DFT results

Formula, System, Functional, Remark, Result
clean (0001) surface of ruthenium, "reaction [C4H11O3P]* + Ru(PhEt)(Et-chd) → [C4H11O3P]Ru(PhEt)* + Et-chd (Ru(PhEt)(Et-chd) = (1-ethyl-1,4-cyclohexadiene)(ethylbenzene)ruthenium) at a full inhibitor layer of butylphosphonic acid (bound by BuPO3H2 → PC4H10O3* + ½ H2; 5.7 per nm²), 1.57 nm² supercell", r2SCAN+rVV10, "not checked against measurements; crowded by its periodic images; from a constrained structure, not a true saddle; its electronic state is in doubt; the reference layer relaxed to a lower form", "E_TS − E_IS, with the adsorbed state as initial state (IS) 6.99 eV"
atomic H adsorbed on Al/Ni-terminated NiAl(110) precovered with 1.8 Ni(Cp) per nm², 1.64 nm² cell, r2SCAN+rVV10//rev-vdW-DF2, the same calculation in rev-vdW-DF2 missed its lab check on clean surfaces, ΔE_f (vs. H2(g)) -0.54 eV